DFT results

formula; space group; theory; ΔHf [eV/atom]
Cs2 Mn3 Te4; Ibam, #72; r2SCAN+rVV10; -1.0